Formula; Space group; Case; Theory; Mean outward displacement of first-shell atoms from the defect site [angstrom]; Displacement d_max of the most displaced host atom [angstrom]
AIS (AgInS2); R3m; neutral indium monovacancy, 28 atoms per supercell; DFT-r2SCAN; -0.078; 0.799